Simulation summary

| Formula | Space group | Theory | Result |
|---|---|---|---|
| Al5BN6 | R3 | r²SCAN | hole mass (harmonic mean over directions) 0.706 m_e |
| VTi₃O₈ | C222, orthorhombic | GGA-PBE | net magnetic moment 0.08 μB per atom |